the gas-phase reaction MgCl(OH) → MgCl + OH | ωB97M-V//PBE0-D3(BJ) (remark: not checked against measurements) | bond dissociation enthalpy at 298 K: 453.9 kJ/mol | reaction Gibbs free energy at 298 K and 1 bar: 415 kJ/mol | reaction Gibbs free energy at 500 K and 1 bar: 388 kJ/mol | reaction Gibbs free energy at 700 K and 1 bar: 362 kJ/mol